First-principles data

Within r²SCAN, carbon at the Σ9 (114)[1-10] symmetric tilt grain boundary in fcc copper (one solute atom per 1.08 nm²) (remark: this method missed its lab check) is found to have an impurity segregation energy at the preferred site with respect to an interstitial position in bulk Cu (negative = exothermic) of -0.54 eV.